First-principles data

[DFT-r2SCAN] hexagonal Sb2Sc6Zn (#189), neutral Zn-on-Sb antisite, 27-atom cell, from the pure elements: energy of formation = 2.35 eV
[DFT-HSE06] CdHgZn2Te4 (P-4m2): formation energy = -0.52 eV/atom
[r²SCAN+rVV10] cubic CoMnRuV(110) surface (#216), 4.1 Å film (remark: doubtful): density of states N(E) averaged over approximately EF ± 0.2 eV = 0.835 states/eV per atom, degree of spin polarisation around EF = -48.07 %, largest single-site spin moment (m_max) = 4.071 μ_B
[DFT-PBEsol] orthorhombic Cd2STe(010) surface (#26), 22.5 Å film: ionisation energy = 5.21 eV